DFT results

[r2SCAN+rVV10] Ba8P5Br in I-4, tetragonal: lattice thermal conductivity along the most conductive direction at 300 K (BTE, r2SCAN) = 1.23 W m-1 K-1